Simulation summary

## individual Re atom on free-standing graphene with a pore-6 defect (six atoms of one ring removed) and 6 O substitutionals on the rim sites
HSE06+rVV10 on r2SCAN+rVV10 geometries results
remark: the same calculation in r2SCAN+rVV10 missed its lab check; a second code binds it more weakly; a lower state that displaces an atom of the sheet isn't counted
binding energy (at its deepest site, against the free atom, positive if bound): 1.82 eV